Computed values

At the HSE level, Ba1 Sb2 Zn1 [P4/nmm] ((001) plane strained biaxially by +2.4%, remaining dimensions unchanged) shows a calculated energy gap of 0.0 eV.

At the LDA level, ordered NiSi0.5Ge0.5 [Fm-3m] shows a calculated energy gap of 0.0 eV.